DFT results

1. TaRu5Si4 in P4/mmm, 4 GPa: PET-MAD-S 1.6 (machine-learned potential) lowest optical phonon frequency at Γ (imaginary shown as negative) 59.39 1/cm
2. BaMg4Sn2Si in P4/mmm, fixed BaMg4Ge2Si cell: LDA density of states within about 0.2 eV of the Fermi energy 0.257 states/eV per atom
3. Ru7Ir in Cmm2: TM volume 13.6 Å³ per atom
4. Cd3SeS2 in Cmc21: B3LYP calculated bandgap 2.23 eV